Simulation summary

At the r²SCAN+rVV10 level, a rearranged form of hydroxylated hexagonal La2O3(0001), with OH, after adsorbing 5.0 HF per nm² (1.20 nm² cell) (remark: a rebuilt layer, which a real surface needn't reach; from a provisional projection) shows a mean H-La ICOHP (added H bonded to 1 La and 1 O) of -0.24 eV, a mean H-La bond order ICOBI (added H bonded to 1 La and 1 O) of 0.02, a mean H-O ICOHP (added H bonded to 1 La and 1 O) of -9.33 eV and a mean H-O bond order ICOBI (added H bonded to 1 La and 1 O) of 0.70.